Computed values

- a regular In-O bond near the interface of amorphous Al2O3 on amorphous In3GaZn2O8, 3.3 Å into the amorphous In3GaZn2O8 from interface 2, total charge 0, reaction: among the atoms of In-O + HF, a step that breaks Zn-O and O-H and forms Zn-O, Zn-O and O-H: r2SCAN meta-GGA (remark: one path at one site in one model; not checked against measurements) formation energy of the initial state from the neutral site and gas-phase HF -0.84 eV, formation energy of the final state from the neutral site and gas-phase HF -1.17 eV